DFT results

HSE gives Ba₃Fe₂SnO₉ (barium iron tin oxide) in P3̄m1, no. 164 a net moment of 0.5 μB per atom.

r²SCAN predicts that ScHfIrCo in F-43m has a net moment of 0.3 μB per atom.

GGA-PBEsol gives FeCo2Pt3Ni2 in P4mm a net moment of 1.1 μB per atom.

r²SCAN gives intermetallic Co₆PdNi in P3m1, no. 156 a net moment of 1.5 μB per atom.

r²SCAN gives the (112̄0) surface of ScVO₃ (scandium vanadium oxide) in R3̄, no. 148 (5.1 Å thin film) a net moment of 0.4 μB per atom.

GGA-PBEsol predicts that a (001) film of Fe4Zn3 (about 10 Å thick ({100} on the underlying cubic axes), with Hg for the outermost Zn) has a net moment of 1.3 μB per atom.

rVV10 gives a two-dimensional crystal of FeCuO (iron copper oxide) in P4/nmm, no. 129 (2L) (remark: not the ground state) a net moment of 1.1 μB per atom.

HISS predicts that Sr₂NiO₃Cl(100) in P4/nmm, no. 129 (9.5 Å thin film) has a net moment of 0.1 μB per atom.